{"compound": "a-Al0.7Si0.3O0.97N0.46", "method": "r²SCAN+rVV10", "remark": "a learned potential made the glass; this method failed its lab check; its conductivities tend to be low", "Allen–Feldman thermal conductivity κAF at T = 100 K [W/(m·K)]": 0.539, "Allen–Feldman thermal conductivity κAF at T = 150 K [W/(m·K)]": 0.857, "Allen–Feldman thermal conductivity κAF at T = 200 K [W/(m·K)]": 1.10, "Allen–Feldman thermal conductivity κAF at T = 250 K [W/(m·K)]": 1.28, "Allen–Feldman thermal conductivity κAF at T = 400 K [W/(m·K)]": 1.59, "Allen–Feldman thermal conductivity κAF at T = 500 K [W/(m·K)]": 1.69}
{"compound": "a-In13Ge22Se65 (at.%)", "method": "r²SCAN+rVV10", "remark": "a learned potential made the glass", "average Z*(Ge) [e]": 2.49, "average Z*(In) [e]": 2.89, "average Z*(Se) [e]": -1.42}
{"compound": "a-HfO2–La2O3 (94.7 mol% HfO2, 5.3 mol% La2O3)", "method": "r²SCAN+rVV10", "remark": "a learned potential made the glass", "specific heat capacity in the harmonic approximation at 500 K [kJ/(kg K)]": 0.321, "specific heat capacity in the harmonic approximation at 600 K [kJ/(kg K)]": 0.331}
{"compound": "a-La2O3–MgO–SiO2 (47.1 mol% La2O3, 42.6 mol% MgO, 10.3 mol% SiO2)", "method": "r²SCAN+rVV10", "remark": "a learned potential made the glass", "material density [g/cm³]": 5.47}